r2SCAN run on YCu2In (P6_3/mmc) finished: mean Bader basin volume (Y) = 15.5 Å³, mean Bader basin volume (Cu) = 17.8 Å³, mean Bader basin volume (In) = 23.1 Å³
r²SCAN+U run on xieite (iron(II) chromite) finished: mean Bader basin volume (Fe) = 9.1 Å³, mean Bader basin volume (Cr) = 7.5 Å³, mean Bader basin volume (O) = 10.7 Å³
r²SCAN+rVV10 run on C8H24AlGe2P (P-1) finished: mean Bader basin volume (Al) = 5.7 Å³, mean Bader basin volume (Ge) = 13.1 Å³, mean Bader basin volume (C) = 14.0 Å³, mean Bader basin volume (P) = 31.6 Å³, mean Bader basin volume (H) = 7.3 Å³
r2SCAN run on Ni2PtAl3 (P-3m1) finished: mean Bader basin volume (Ni) = 16.5 Å³, mean Bader basin volume (Pt) = 26.6 Å³, mean Bader basin volume (Al) = 5.5 Å³